Simulation summary

capacitor at V = 0 (film: wurtzite Al0.67Sc0.33N (0001), both electrodes: TiN (111) with Ti termination), 8 cation planes thick, ordered alloy with zigzag chains of the rarer cation, rock-salt TiN strained to fit the film, single domain, with 1/3 N added for each outermost cation at its top interface, polarized away from the top interface / PBEsol with a finer k-mesh on r2SCAN+rVV10 geometries (remark: not checked against measurements; the electrode is strained by up to 5.6%; an interface reacted; includes any change in the interface's reconstruction) / uncorrected E_form relative to the stoichiometric interface, with the nitrogen chemical potential set by N2 at 0 K -1.06 eV per N added
w-Al0.67Sc0.33N(0001) capacitor (Pt(111) electrodes, shorted, V = 0), 8 cation planes thick, ordered alloy with zigzag chains of the rarer cation, fcc Pt strained to fit the film, abrupt single-domain model, with 1/3 N added for each outermost cation at its top interface, polarized toward the top interface / RPBE on r2SCAN+rVV10 geometries (remark: not checked against measurements; includes any change in the interface's reconstruction) / uncorrected E_form relative to the stoichiometric interface, with the nitrogen chemical potential set by N2 at 0 K 0.76 eV per N added
a shorted capacitor of polar (Pca21) Hf0.5Zr0.5O2 (001) between W(110) electrodes, 8 cation planes thick, ordered alloy, bcc W strained to fit the film, abrupt single-domain model, polarization counted from cubic fluorite, with 1/2 N added for each outermost cation at its top interface, polarized away from the top interface / RPBE on r2SCAN+rVV10 geometries (remark: not checked against measurements; includes any change in the interface's reconstruction) / uncorrected E_form relative to the stoichiometric interface, with the nitrogen chemical potential set by N2 at 0 K -1.50 eV per N added